Q: What does DFT (r2SCAN) give for K3F2Br (space group Immm)?
A: The εs is 5.

Task: estimate the DFT (r2SCAN) result for MgZnSSe (space group R3m) ((10-10) in-plane biaxial strain of +3%).
Answer: εs 8

Q: What does SOGGA give for Sr2CaO3 (space group P-3m1)?
A: The εs is 18.

Task: estimate the SG4 result for Mg5S4Te (space group I-4m2).
Answer: εs 7

Q: What does DFT-PBEsol give for BaSrSc2Se6 (space group Cm)?
A: The εs is 19.

Task: estimate the DFT-PBEsol result for Cd3Nb2O8 (space group C2/m).
Answer: εs 10

Q: What does r2SCAN+D3(BJ) give for Sr2SeH2 (space group I4/mmm)?
A: The εs is 12.

Q: What does DFT-PBEsol give for GaB3N4 (space group P-43m)?
A: The εs is 9.

Q: What does DFT (r2SCAN) give for SrCuTeF (space group P4/nmm) (+2.4% uniaxial strain along [100], other dimensions held)?
A: The εs is 13.

Task: estimate the DFT-PBEsol result for Li4HF3 (space group Pm-3m) (+2.25% shear strain between [110] and [001]).
Answer: εs 10

Task: estimate the r2SCAN+D4 result for NaZnSeH (space group R-3m).
Answer: εs 9

Task: estimate the DFT (r2SCAN) result for Cs2CoS2F (space group P-3m1) ([0001] axis strained by +2.25%, remaining dimensions unchanged).
Answer: εs 11

Task: estimate the DFT-PBEsol result for CsVOBrCl3 (space group P1) ((100) in-plane biaxial strain of +1%) (remark: doubtful).
Answer: εs 7

Q: What does DFT-PBEsol give for Ca3GeF2 (space group Cmcm) (remark: doubtful)?
A: The εs is 26.

Task: estimate the DFT-PBEsol result for Li4CuNBr2 (space group Immm) (remark: doubtful).
Answer: εs 9

Q: What does DFT-PBEsol give for ScLiTe2 (space group R3m) (remark: doubtful)?
A: The εs is 18.